crystal	system	method	work function φ [eV]
ullmannite-type PdSSb	(001) surface plane, 9.4 Å thick film	GGA-PBE	4.8